Calculations on an O atom (bonded to 1 Si at 1.56 Å and 1 Al at 1.73 Å with an angle of 163°; 3.3 Å from the defect's centre; 2.7 Å into the amorphous Al2SiO5 from the interface at the Ga face (0001) of GaN) at a Ga dangling bond (backed by three N) with added F (charge 0; 0.2 Å into the GaN from the interface at the Ga face (0001) of GaN) in a stack of (0001) GaN capped with Al2SiO5 with r2SCAN ΔSCF on HSE06 geometries (remark: atoms' shifts narrowly missed their lab check; one small model of the interface) yield an O 1s CLS vs. the same atom with the defect absent of -0.23 eV.

With PBEsol ΔSCF on r2SCAN geometries, we obtain for Al on Ge's site next to P on Ge's site in α-quartz GeO2 [P3121] (charge 0, atom: O with 1 P at 1.50 Å and 1 Al at 1.81 Å, 1.5 Å from the defect) (remark: such values missed their lab check) an O 1s core-electron binding energy shift (ΔCEBE) relative to the pristine lattice of 0.68 eV.

Calculations on an O atom (neighbours In at 2.05 Å (which has 4 O), In at 2.16 Å (5 O), In at 2.31 Å (6 O), In at 2.35 Å (6 O); 2.18 Å from the defect) at an O vacancy (charge +2; the missing O was bonded to 3 In and 1 Ga; nearest metals In at 2.4 Å, In at 2.4 Å, Ga at 2.5 Å, In at 2.6 Å and Ga at 3.1 Å) in amorphous indium gallium oxide with an atomic In:Ga ratio of 1:1 with r2SCAN ΔSCF (remark: not checked against measurements; a learned potential made the glass; includes a lasting rearrangement of the glass; without the cell's charged background, about 0.2 eV higher per unit of positive charge) yield an O 1s core-level binding energy shift relative to the O average in the defect-free film of 0.05 eV.

Calculations on a surface O atom (bonded to 3 La, and to Al of the adsorbate; 0.7 Å below the adsorbate-free surface's top heavy atom) beside the adsorbed product of the step O-AlMe(OiPr)* + H2O → O-Al(OH)(OiPr)* + CH4 (earlier: AlMe2(OiPr) monomer binds at O-H and loses Me as CH4) on hydroxyl-terminated hexagonal La2O3(0001) with a surface OH density of 10.0 nm⁻² (surface coverage 0.83 nm⁻²) with r2SCAN ΔSCF on r2SCAN+rVV10 geometries (remark: its lab check passed, but had no case like this; one of several forms of this termination; the surface is metastable, as it has a lower form; the substrate's O line converged slowly; the product may have lower forms; a little less sure, as it converged slowly) yield an O 1s CLS relative to the substrate component of 0.88 eV and a ΔBE_final(O 1s) vs. substrate peak of 0.70 eV.

Calculations on an O atom (bonded to 1 H at 0.96 Å and 2 In at 2.17 to 2.27 Å; bonded to the added H; 2.7 Å into the amorphous In2O3 from the interface) at an In vacancy with added 3 H (charge +6; 3.0 Å into the amorphous In2O3 from the interface) in a stack of amorphous In2O3 capped with amorphous HfO2 with r2SCAN ΔSCF on HSE06 geometries (remark: atoms' shifts narrowly missed their lab check; one small model of the interface; includes a wider rearrangement of the stack; an unsure alignment) yield an O 1s CLS vs. the same atom with the defect absent of 2.57 eV.

With PBEsol ΔSCF on HSE06 geometries, we obtain for an O atom (bonded to 4 Al at 1.77 to 2.15 Å; 4.8 Å from the defect's centre; 5.0 Å into the amorphous Al2O3 from the interface) at an O vacancy (charge +2; 0.8 Å into the amorphous Al2O3 from the interface) in a stack of Al2O3/cation-terminated In0.5Ga0.5As(001) (remark: atoms' shifts narrowly missed their lab check; one small model of the interface; the alloy is an ordered stand-in; atoms move off their sites) a ΔBE(O 1s) vs. the interior mean of defect-free amorphous Al2O3 of 1.04 eV, an O 1s initial-state shift with respect to the average binding energy in the interior of the amorphous Al2O3 without the defect of 1.33 eV and a final-state contribution to the O 1s core-level shift relative to the mean line inside defect-free amorphous Al2O3 of -0.29 eV.

Calculations on a La_Zr center in zircon-type ZrSiO4 (charge -1, atom: O with 1 Si at 1.60 Å, 1 Zr at 2.16 Å and 1 La at 2.32 Å, 2.3 Å from the defect) with r2SCAN ΔSCF (remark: such values missed their lab check) yield an O 1s core-electron binding energy shift (ΔCEBE) relative to the pristine lattice of -0.64 eV, an initial-state contribution to the O 1s core-level shift relative to the perfect crystal of -0.74 eV and a screening contribution to the O 1s binding-energy shift with respect to the pristine crystal of 0.10 eV.

With HSE06 ΔSCF, we obtain for an O atom (bonded to 1 Ga at 1.91 Å, 1 Zn at 1.94 Å and 1 In at 2.24 Å; 3.0 Å from the defect's centre; 2.6 Å into the amorphous In3GaZn2O8 from the interface) at an O vacancy with added N (charge +1; 0.1 Å into the amorphous In3GaZn2O8 from the interface) in a stack of amorphous In3GaZn2O8 capped with amorphous Al2O3 (remark: atoms' shifts narrowly missed their lab check; one small model of the interface) a ΔBE(O 1s) vs. the interior mean of defect-free amorphous In3GaZn2O8 of 0.32 eV.

Calculations on the O atom (of those within 4 Å) whose 1s level changes most at an O vacancy (charge +2) in amorphous InGaZnO_x (In/Ga/Zn molar ratio 1/3/6) with LAK ΔSCF on r2SCAN geometries (remark: not checked against measurements; a learned potential made the glass; without the cell's charged background, about 0.2 eV higher per unit of positive charge; some sites aren't minima in HSE06; most sites include a lasting rearrangement of the glass) yield an O 1s core-level binding energy shift relative to the O average in the defect-free film, averaged over the 6 sites bonded to 1 Ga and 3 Zn of 0.84 eV, an O 1s core-level shift (CLS) averaged over the 4 sites with 1 In, 1 Ga and 1 Zn as bonded neighbours, referenced to the mean O binding energy in the defect-free film of -0.06 eV, an O 1s core-level shift (CLS) averaged over the 7 sites with 1 In, 1 Ga and 2 Zn as bonded neighbours, referenced to the mean O binding energy in the defect-free film of 0.60 eV, an O 1s core-level binding energy shift relative to the O average in the defect-free film, averaged over the 3 sites bonded to 1 In and 3 Zn of 0.09 eV and a mean O 1s core-level binding-energy shift over the 3 sites bonded to 4 Zn (relative to the O mean in the defect-free film) of 0.41 eV.

Calculations on an O atom (neighbours Zn at 1.91 Å (which has 4 O), Zn at 1.99 Å (4 O), Zn at 2.02 Å (5 O), Zn at 2.03 Å (4 O); 3.3 Å from the defect) at an O vacancy (charge 0; the missing O was bonded to 2 Ga and 1 Zn; nearest metals Ga at 1.3 Å, Ga at 1.5 Å, Zn at 2.6 Å, Zn at 3.1 Å and Zn at 3.1 Å) in amorphous gallium zinc oxide with an atomic Ga:Zn ratio of 1:5 with r2SCAN ΔSCF (remark: not checked against measurements; a learned potential made the glass) yield an O 1s core-level binding energy shift relative to the O average in the defect-free film of -0.22 eV.

Calculations on an O atom (of a hydroxyl; neighbours Ga at 1.84 Å (which has 4 O), Ga at 1.92 Å (5 O); H at 0.993 Å; 0.99 Å from the defect) at interstitial H (charge +1; as a hydroxyl; nearest metals Ga at 2.3 Å, Ga at 2.4 Å, Ga at 2.6 Å, Ga at 3.3 Å and Ga at 3.3 Å) in amorphous gallium zinc oxide with an atomic Ga:Zn ratio of 2:1 with r2SCAN ΔSCF (remark: a learned potential made the glass; without the cell's charged background, about 0.2 eV higher per unit of positive charge) yield an O 1s core-level binding energy shift relative to the O average in the defect-free film of 1.22 eV.

With PBEsol ΔSCF on HSE06 geometries, we obtain for an O atom (bonded to 1 Ga at 1.92 Å, 2 Zn at 2.09 to 2.12 Å and 1 In at 2.17 Å; 2.8 Å from the defect's centre; 4.4 Å into the amorphous InGaZnO4 from the interface) at an O vacancy (charge 0; 2.2 Å into the amorphous InGaZnO4 from the interface) in a stack of amorphous InGaZnO4 capped with amorphous SiO2 (remark: atoms' shifts narrowly missed their lab check; one small model of the interface) a ΔBE(O 1s) vs. the interior mean of defect-free amorphous InGaZnO4 of 0.29 eV, an O 1s initial-state shift with respect to the average binding energy in the interior of the amorphous InGaZnO4 without the defect of 0.48 eV and a final-state contribution to the O 1s core-level shift relative to the mean line inside defect-free amorphous InGaZnO4 of -0.19 eV.

Calculations on the (C_O–La_Zr) defect complex in hafnium zirconium oxide (HfZrO4) [Pc] (polar orthorhombic phase, Hf and Zr in alternate (001) planes, charge -1, on the O site with 2 Hf at 2.13 to 2.25 Å and 2 Zr at 2.13 to 2.26 Å, atom: O with 1 Hf at 2.02 Å, 1 Zr at 2.06 Å and 1 La at 2.29 Å, 2.3 Å from the defect) with HSE06 ΔSCF on r2SCAN geometries (remark: such values missed their lab check) yield an O 1s core-level shift relative to the same site in the perfect crystal of -0.55 eV and an O 1s core-level shift with respect to the site-averaged pristine bulk value of -0.78 eV.

Calculations on an O atom (bonded to 1 Mg at 2.09 Å, 2 Zr at 2.12 to 2.22 Å and 1 Hf at 2.12 Å; bonded to the added Mg; 3.8 Å into the orthorhombic Hf0.5Zr0.5O2 from the electrode's outer plane that the polarization points towards) at Mg on Hf's site (3.0 Å into the orthorhombic Hf0.5Zr0.5O2 from the electrode's outer plane that the polarization points towards) in a stack of orthorhombic Hf0.5Zr0.5O2 between TiN(111) electrodes with 5.6 more O per nm² with LAK ΔSCF on r2SCAN geometries (remark: atoms' shifts narrowly missed their lab check; one small model of the interface; the oxide has a head-to-head domain wall; the shift's zero is unsure by a few tenths of an eV) yield an O 1s BE shift with respect to the mean pristine orthorhombic Hf0.5Zr0.5O2 line between 3 and 5.5 Å from the metal of -0.07 eV.

Calculations on an O atom (bonded to 2 Si at 1.60 to 1.69 Å with an angle of 115°; 2.3 Å from the defect's centre; 2.8 Å into the amorphous SiO2 from the interface at the Si face (0001) of 4H-SiC) at interstitial H (charge -1; 3.1 Å into the amorphous SiO2 from the interface at the Si face (0001) of 4H-SiC) in a stack of nitrided SiO2 on the polar faces of 4H-SiC with PBEsol ΔSCF on HSE06 geometries (remark: atoms' shifts narrowly missed their lab check; one small model of the interface) yield a ΔBE(O 1s) vs. the interior mean of defect-free amorphous SiO2 of -2.10 eV, an O 1s initial-state shift with respect to the average binding energy in the interior of the amorphous SiO2 without the defect of -1.65 eV and a final-state contribution to the O 1s core-level shift relative to the mean line inside defect-free amorphous SiO2 of -0.45 eV.

Calculations on an O atom (bonded to 3 Al at 1.79 to 1.98 Å; 2.0 Å from the defect's centre; 2.5 Å into the amorphous Al2O3 from the interface) at an O vacancy (charge +2; 3.8 Å into the amorphous Al2O3 from the interface) in a stack of Al2O3 on (001)-oriented Si with HSE06 ΔSCF (remark: atoms' shifts narrowly missed their lab check; one small model of the interface; includes a wider rearrangement of the stack; an unsure alignment) yield a ΔBE(O 1s) vs. the interior mean of defect-free amorphous Al2O3 of 0.52 eV.

With r2SCAN ΔSCF, we obtain for an O atom (neighbours Ga at 1.85 Å (which has 4 O), Ga at 1.94 Å (4 O), In at 2.14 Å (5 O)) in amorphous InGaZnO_x (In/Ga/Zn molar ratio 1/4/1) (defect-free, melt-quenched sample 6) (remark: not checked against measurements; a learned potential made the glass) an O 1s core-level binding energy shift relative to the O average in the defect-free film of 0.73 eV.

With PBEsol ΔSCF on HSE06 geometries, we obtain for an O atom (bonded to 4 Hf at 2.06 to 2.44 Å; 4.1 Å from the defect's centre; 2.8 Å into the amorphous HfO2 from the interface) at interstitial O (charge -2; 0.3 Å into the amorphous SiO2 from the interface) in a stack of amorphous SiO2 capped with amorphous HfO2 (remark: atoms' shifts narrowly missed their lab check; one small model of the interface; includes a wider rearrangement of the stack; atoms move off their sites) a ΔBE(O 1s) vs. the interior mean of defect-free amorphous HfO2 of -0.40 eV, an O 1s initial-state shift with respect to the average binding energy in the interior of the amorphous HfO2 without the defect of -0.29 eV and a final-state contribution to the O 1s core-level shift relative to the mean line inside defect-free amorphous HfO2 of -0.11 eV.

With r2SCAN ΔSCF on HSE06 geometries, we obtain for an O atom (bonded to 3 Hf at 2.02 to 2.08 Å; 2.7 Å from the defect's centre; 3.5 Å into the amorphous HfO2 from the interface) at an O vacancy (charge +2; 5.3 Å into the amorphous HfO2 from the interface) in a stack of HfO2 on (001)-oriented Si (remark: atoms' shifts narrowly missed their lab check; one small model of the interface; includes a wider rearrangement of the stack; atoms move off their sites; the defect has rebonded away from its first site; not converged with the cell's size) an O 1s CLS vs. the same atom with the defect absent of 0.80 eV.

With HSE06 ΔSCF on r2SCAN geometries, we obtain for the O atom (of those within 4 Å) whose 1s level changes most at an O vacancy (charge +2) in amorphous InGaZnO_x (In/Ga/Zn molar ratio 2/3/1) (remark: not checked against measurements; a learned potential made the glass; without the cell's charged background, about 0.2 eV higher per unit of positive charge; some sites include a lasting rearrangement of the glass) an O 1s core-level shift (CLS) averaged over the 4 sites with 1 In, 2 Ga and 1 Zn as bonded neighbours, referenced to the mean O binding energy in the defect-free film of 0.40 eV.

With HSE06 ΔSCF on r2SCAN geometries, we obtain for an O atom (of a hydroxyl; neighbours In at 2.09 Å (which has 6 O), In at 2.32 Å (6 O), In at 2.39 Å (7 O); H at 0.986 Å; 0.99 Å from the defect) at interstitial H (charge -1; as a hydroxyl; nearest metals In at 2.1 Å, In at 2.4 Å, In at 2.4 Å, In at 2.7 Å and In at 2.8 Å) in amorphous In-Ga oxide (In:Ga = 2:1) (remark: a learned potential made the glass; the structure isn't a minimum in HSE06; it may ionize in a larger cell; metals trap two of the electrons, and in HSE06 such forms are almost never as stable as charge +1; without the cell's charged background, about 0.2 eV higher per unit of positive charge) an O 1s core-level binding energy shift relative to the O average in the defect-free film of 0.89 eV.

With LAK ΔSCF on r2SCAN geometries, we obtain for a hydroxyl's O at interstitial H (charge -1; with two electrons trapped on metals) in amorphous In-Ga-Zn oxide (In:Ga:Zn = 3:1:2) (remark: a learned potential made the glass; without the cell's charged background, about 0.2 eV higher per unit of positive charge; most sites may ionize in a larger cell; some sites aren't minima in HSE06; some sites include a lasting rearrangement of the glass; most sites are probably less stable than at charge +1) a mean O 1s binding energy of 28 sites minus that of all O atoms in the defect-free film of 1.41 eV, an O 1s core-level binding energy shift relative to the O average in the defect-free film (minimum over 28 sites) of 0.48 eV, an Eb(O 1s, highest of 28 sites) − Eb(O 1s, defect-free film mean) of 2.48 eV, an O 1s core-level binding energy shift relative to the O average in the defect-free film, averaged over the 8 sites bonded to 2 In and 1 Zn of 1.52 eV, an O 1s core-level binding energy shift relative to the O average in the defect-free film, averaged over the 5 sites bonded to 1 In and 1 Ga of 1.58 eV and an O 1s core-level shift (CLS) averaged over the 3 sites with 1 In, 1 Ga and 1 Zn as bonded neighbours, referenced to the mean O binding energy in the defect-free film of 2.03 eV.

Calculations on an O atom (bonded to H and O, and to Si of the surface) of intact adsorbed H2O2 on adsorbate-free β-Si3N4(0001) (surface coverage 0.67 nm⁻²) with HSE06 ΔSCF on r2SCAN+rVV10 geometries (remark: not checked against measurements; the surface is metastable, as it has a lower form; at best metastable, as a reacted form is lower; less sure, as electrons probably drifted into a level that the hole pulls down) yield a ΔEB(O 1s) relative to gas-phase H2O2 (O bonded to H and O) of 0.42 eV.

With PBEsol ΔSCF on HSE06 geometries, we obtain for an O atom (bonded to 2 Si at 1.62 to 1.69 Å with an angle of 158°; 2.4 Å from the defect's centre; 2.2 Å into the amorphous SiO2 from the SiO2/Hf0.5Zr0.5O2 interface nearest the channel's lower face) at an O vacancy (charge 0; 0.1 Å into the amorphous Hf0.5Zr0.5O2 from the SiO2/Hf0.5Zr0.5O2 interface nearest the channel's lower face) in a stack of Hf0.5Zr0.5O2/SiO2 on Si(001) (remark: atoms' shifts narrowly missed their lab check; one small model of the interface) an O 1s CLS vs. the same atom with the defect absent of -0.72 eV, an initial-state term of ΔEB(O 1s) relative to the same atom in the defect-free model of -0.35 eV and a final-state relaxation contribution to the O 1s BE shift vs. the same atom with no defect of -0.37 eV.

Calculations on an O atom (bonded to 1 H at 0.97 Å, 1 Ga at 1.85 Å and 1 Zn at 1.94 Å; bonded to the added H; 1.5 Å into the amorphous InGaZnO4 from the interface) at Sn on Ga's site with added H (charge +2; 2.0 Å into the amorphous InGaZnO4 from the interface) in a stack of amorphous InGaZnO4 capped with amorphous Al2O3 with PBEsol ΔSCF on HSE06 geometries (remark: atoms' shifts narrowly missed their lab check; one small model of the interface; includes a wider rearrangement of the stack) yield an O 1s CLS vs. the same atom with the defect absent of 2.32 eV, an initial-state term of ΔEB(O 1s) relative to the same atom in the defect-free model of 1.54 eV and a final-state relaxation contribution to the O 1s BE shift vs. the same atom with no defect of 0.78 eV.

With HSE06 ΔSCF, we obtain for an O atom (bonded to 3 Al at 1.92 to 2.09 Å and 1 In at 2.04 Å; bonded to the added In; 1.9 Å into the amorphous Al2O3 from the interface) at In on Al's site (charge 0; 2.1 Å into the amorphous Al2O3 from the interface) in a stack of amorphous InGaZn4O7 capped with amorphous Al2O3 (remark: atoms' shifts narrowly missed their lab check; one small model of the interface) an O 1s CLS vs. the same atom with the defect absent of -0.11 eV.

Calculations on an added O atom (bonded to 2 Zr at 2.04 to 2.06 Å and 1 W at 2.07 Å; 1.9 Å into the orthorhombic Hf0.5Zr0.5O2 from the electrode's outer plane that the polarization points towards) at interstitial O (1.9 Å into the orthorhombic Hf0.5Zr0.5O2 from the electrode's outer plane that the polarization points towards) in a stack of orthorhombic Hf0.5Zr0.5O2 sandwiched between W(001) electrodes with 6.0 additional O atoms/nm² with LAK ΔSCF on r2SCAN geometries (remark: atoms' shifts narrowly missed their lab check; one small model of the interface; the stack has a lower, rebuilt form; includes a wider rearrangement of the stack; the shift's zero is unsure by a few tenths of an eV) yield an O 1s BE shift with respect to the mean pristine orthorhombic Hf0.5Zr0.5O2 line between 3 and 5.5 Å from the metal of -0.60 eV.

Calculations on an O atom (bonded to H and O; donating an H bond to O) of intact adsorbed H2O2 on clean m-ZrO2(-111) (surface coverage 0.75 nm⁻²) with PBEsol ΔSCF on r2SCAN+rVV10 geometries (remark: not checked against measurements; at best metastable, as a reacted form is lower; less sure, as electrons probably drifted into a level that the hole pulls down) yield a ΔEB(O 1s) relative to gas-phase H2O2 (O bonded to H and O) of -2.87 eV.

With r2SCAN ΔSCF on r2SCAN+rVV10 geometries, we obtain for an O atom (in CH5O3Si; bonded to 2 O) of the adsorbed product of the step O-SiH2Me* + O3 → O-SiHMe(OOOH)* (earlier: SiH3Me binds at O-H and loses H as H2) on α-cristobalite SiO2(101) with 4.9 single silanols per nm² (coverage 0.61 per nm²) (remark: not checked against measurements; the product may have lower forms; less sure, as electrons probably drifted into a level that the hole pulls down) a ΔEB(O 1s) vs. gaseous O3 (O bonded to 2 O) of -6.48 eV and a final-state part of the O 1s core-level shift relative to O bonded to 2 O in gas-phase O3 of -1.90 eV.

With PBEsol ΔSCF on HSE06 geometries, we obtain for an O atom (bonded to 2 Si at 1.66 to 1.67 Å with an angle of 164°; 2.7 Å from the defect's centre; 2.8 Å into the amorphous SiO2 from the Si0.75Ge0.25/SiO2 interface at the channel's lower face) at interstitial H (charge +1; 2.8 Å into the amorphous SiO2 from the SiO2/HfO2 interface nearest the channel's lower face) in a stack of HfO2/SiO2/strained-Si0.75Ge0.25(001) stack (Si in-plane lattice parameter) (remark: atoms' shifts narrowly missed their lab check; one small model of the interface; the alloy is an ordered stand-in) an O 1s CLS vs. the same atom with the defect absent of 0.33 eV, an initial-state term of ΔEB(O 1s) relative to the same atom in the defect-free model of 0.39 eV and a final-state relaxation contribution to the O 1s BE shift vs. the same atom with no defect of -0.06 eV.

Calculations on an O atom (neighbours Ga at 1.83 Å (which has 4 O), Ga at 1.91 Å (4 O), Zn at 1.99 Å (4 O); 2.49 Å from the defect) at interstitial H (charge -1; as H on metal; nearest metals Ga at 1.6 Å, Ga at 2.3 Å, Ga at 2.8 Å, Ga at 2.9 Å and Zn at 3.0 Å) in amorphous Ga-Zn oxide (Ga:Zn = 5:1) with LAK ΔSCF on r2SCAN geometries (remark: not checked against measurements; a learned potential made the glass; usually not the lowest form at this charge; without the cell's charged background, about 0.2 eV higher per unit of positive charge) yield an O 1s core-level binding energy shift relative to the O average in the defect-free film of -0.30 eV.

With r2SCAN ΔSCF, we obtain for an O atom (bonded to 4 Al at 1.83 to 2.09 Å; 4.0 Å from the defect's centre; 3.8 Å into the amorphous Al2O3 from the electrode's outer plane) at an O vacancy (3.8 Å into the amorphous Al2O3 from the electrode's outer plane) in a stack of W(110)/a-Al2O3/W(110) stack with 6.2 extra O atoms per nm² (remark: atoms' shifts narrowly missed their lab check; one small model of the interface; the stack has a lower, rebuilt form; includes a wider rearrangement of the stack; a lower structure may be missing) an O 1s CLS vs. the same atom with the defect absent of 0.87 eV.